| Compound | Space group | System | Method | Remark | Result |
|---|---|---|---|---|---|
| the reaction CH2N* → HCN* + H* on Si-terminated ZrSi2(021) (axes c < a < b) | - | - | RPBE//rev-vdW-DF2 | - | barrier height from the adsorbed reactant to the transition state 1.27 eV |
| a-SiO2 (4.1 OH/nm²) | - | reaction O-[C4H12NSi]* + AlMe3 → O-AlMe2* + [C4H12NSi]Me (AlMe3 = trimethylaluminium) at a full inhibitor layer of bis(dimethylamino)dimethylsilane (bound by SiMe2(NMe2)2 + H* → SiC4H12N* + C2H7N; 2.1 per nm²), surface cell area 1.45 nm² | HSE06-D3(BJ)//r²SCAN+rVV10 | not checked against measurements; one patch of a glass that a learned potential made; the slab has a lower form | apparent barrier (transition state vs. separated reactants) 0.73 eV; Ea from the adsorbed state 1.94 eV; ΔEr for forming the adsorbed products from the non-interacting reactants -1.41 eV |
| bare m-HfO2(-111) surface | - | N atom (bonded to H and 2 Si, and to Hf of the surface) of intact adsorbed SiMe3(NHSiMe3), adsorbed at a surface density of 0.76 × 10¹⁴ per cm² | r²SCAN ΔSCF on r²SCAN+rVV10 geometries | its lab check passed, but had no case like this; at best metastable, as a reacted form is lower | N 1s core-level binding energy (CLBE, from the surface's pre-adsorption vacuum level, aligned to one measured peak) 403.73 eV |
| Al7BN8 | Cm | C on N's site, an ordered alloy, on the 2a site with 1 B + 3 Al neighbours at a mean 1.83 Å | r²SCAN with HSE06 band edges | this method missed its lab check on levels | E_ZPL (electron capture, initial charge 0) 3.28 eV; Franck–Condon shift for electron capture at charge 0 0.94 eV; mean phonon energy ħω for electron capture at q = 0 75 meV; Huang–Rhys factor S (lower bound, electron capture, q = 0) 12.5; classical nonradiative multiphonon (NMP) barrier for electron capture in charge state 0 1.47 eV; emission linewidth at room temperature for electron capture by the 0 charge state 0.66 eV |
| Mo2N(001) slab (β phase, Mo/N termination) with NH2NH adsorbed | - | - | r²SCAN+rVV10//rev-vdW-DF2 | the same calculation in rev-vdW-DF2 missed its lab check | reaction energy of formation from gaseous NH3 and gaseous H2 -0.03 eV |
| wurtzite Al0.75Sc0.25N doped with Zn on 6.25% of cation sites and charge-compensated by vacancies on 2.08% of the N sites | - | σ = 0, monodomain, single SQS configuration, Al33Sc12Zn3N47 | HSE06 hybrid DFT | not checked against measurements | piezoelectric constant e33 2.03 C m⁻²; piezoelectric constant e31 -0.62 C m⁻²; piezoelectric constant e15 -0.29 C m⁻²; piezoelectric modulus e31,f of a laterally clamped film -1.64 C m⁻² |
| gas-phase dissociative electron attachment e⁻ + SiMe2F(NHSiMe3) → SiMe2(NHSiMe3)⁻ + F | - | - | r²SCAN-D4//ωB97X-D3(BJ) | not checked against measurements | Eth (thermochemical, 0 K) 5.94 eV |
| AlMe2Cl adsorbed on GaN(10-10), with one NH2 on each top Ga and one H on each top N | - | molecularly adsorbed at 1.01 per nm² | r²SCAN+rVV10 | - | closest bonding distance of adsorbate Al to surface N 1.97 Å; minimum H-bond length, surface N-H···Cl (H···acceptor distance) 2.50 Å; maximum change in Al–Cl bond length upon adsorption 0.109 Å; maximum change in Al–C bond length upon adsorption 0.027 Å |
| Σ59 (553)[1-10] symmetric tilt grain boundary in fcc Ir | - | - | r2SCAN meta-GGA | - | minimum Ir-Ir distance 2.52 Å |
| vapor-phase reaction of Rh(CH2CHCH2)3 with SiH3N(CH3)2 to form Rh(CH2CHCH2)2(N(CH3)2) and SiH3CH2CHCH2 | - | - | PW6B95-D3(BJ)//ωB97X-D3(BJ) | not checked against measurements | H(TS) − ΣH(isolated starting reactants) at 298 K for step 1 of 2 on the singlet path 109.3 kJ/mol |
| amorphous indium zinc oxide with an atomic In:Zn ratio of 5:1 | - | O atom (bonded to 4 In at 2.06 to 2.24 Å), defect-free, melt-quenched sample 2 | r²SCAN with semicore states | such values missed their lab check; a learned potential made the glass | ¹⁷O quadrupolar coupling constant C_Q 2.14 MHz |
| AlCl on W(110) | - | supercell area of 1.14 nm² | rev-vdW-DF2 | not checked against measurements | average binding energy per adsorbate at 0.9 per nm², with negative meaning bound -2.82 eV; average binding energy per adsorbate at 7.0 per nm², with negative meaning bound -3.07 eV; average binding energy per adsorbate at 8.8 per nm², with negative meaning bound -3.06 eV; average binding energy per adsorbate at 10.5 per nm², with negative meaning bound -2.99 eV; average binding energy per adsorbate at 12.3 per nm², with negative meaning bound -2.56 eV |